DFT results

S-substituted 2H-WSe₂ (P63/mmc, 1% of Se replaced, N_S = 3.2×10²⁰ cm⁻³), layered bulk, neutral dopants in a periodic supercell, undoped r2SCAN+rVV10 lattice parameters, without SOC by TASK on r2SCAN+rVV10 geometries (remark: not checked against measurements) -> undoped-host energy of the conduction valley 0.25 of the way from K toward H, measured from the CBM 0.186 eV, Δ energy of the conduction valley 0.25 of the way from K to H above the CBM, doped vs. undoped -0.006 eV, depth of the K valence valley below the VBM, undoped host 0.222 eV, doped-minus-undoped depth of the valence valley at K below the valence band edge 0.007 eV